Computed values

vdW-DF-cx gives an ordered In0.5Ga0.5N(11-20) slab (R3m) (6.8 Å film) (remark: doubtful: it includes the strain energy of another functional's geometry) a surface energy of 1.56 J/m2.
GGA-PBE predicts that a Nb2WCN2(11-20) slab (P3m1) (7.4 Å film) has a surface energy of 3.02 J/m2.
RPBE gives the (001) surface of rock-salt ScSb (Fm-3m) (11.8 Å film) (remark: doubtful: it includes the strain energy of another functional's geometry) a surface energy of 0.40 J/m2.
GGA-PBE predicts that the (001) surface of IrPt2 (Immm) (16.7 Å film) has a surface energy of 1.86 J/m2.
PET-MAD-S 1.6 (machine-learned potential) gives the (11-20) surface of HfNbC2 (P-6m2) (8.0 Å film) a surface energy of 3.60 J/m2.
GGA-PBEsol predicts that an AgTaS3(110) slab (Cmcm) (6.5 Å film) has a surface energy of 0.85 J/m2.
GGA-PBEsol gives a CuInO2(11-20) slab (P3m1) (3.4 Å film) a surface energy of 0.56 J/m2.
GGA-PBEsol gives a CuGaTe2(11-20) slab (R-3m) (6.0 Å film) a surface energy of 0.63 J/m2.